Task: estimate the transition-state theory on r2SCAN+rVV10 with PBEsol's prefactor result for a single Pd adatom on Rh(110) (remark: this method missed its lab check on barriers; the slab's magnetism may be an artefact).
Answer: single-path hopping rate in the most favorable direction at 25 °C 620 s⁻¹, single-path hopping rate in the most favorable direction at 100 °C 50000 s⁻¹, single-path hopping rate in the most favorable direction at 250 °C 7.4e+06 s⁻¹ and single-path hopping rate in the most favorable direction at 400 °C 1.2e+08 s⁻¹